According to one-shot HSE06 on r2SCAN+rVV10 orbitals and geometries, an isolated slab with 6 metal-atom layers built from bulk ferroelectric Pca21 Hf0.5Zr0.5O2 in the (100) orientation (polar axis c, Hf and Zr in alternate planes, 1×2 cell, bare, doped with 2 Lu for Hf and 1 O vacancy per 51 Å² cell, dopants in the outermost cation layer at the face with the lower vacuum level before doping) (remark: not checked against measurements; the doped film is only metastable) has an E_sol, Lu from bixbyite Lu2O3, monoclinic HfO2 given off of 0.232 eV per Lu.
At the r2SCAN+rVV10 level, an isolated slab with 6 metal-atom layers built from bulk ferroelectric Pca21 HfO2 in the (100) orientation (polar axis c, 1×2 cell, bare, doped with 2 Lu for Hf and 1 O vacancy per 51 Å² cell, dopants in the second cation layer) (remark: not checked against measurements) shows an E_sol, Lu from bixbyite Lu2O3, monoclinic HfO2 given off of 0.470 eV per Lu and a doping-induced change in the vacuum level difference (dopant-side surface minus opposite surface) of -0.41 eV.
According to r2SCAN on r2SCAN+rVV10 geometries, free-standing wz-AlN(0001) (bulk space group P6_3mc, thickness of 7 cation layers) (2×2 cell, with 3 × (OH⁻ added on the positive face and H⁺ added on the negative face), doped with 1 Lu for Al per 33 Å² cell, dopants in the middle layers) (remark: not checked against measurements) has a solution energy (taking up rock-salt LuN and giving off wurtzite AlN) of 2.060 eV per Lu.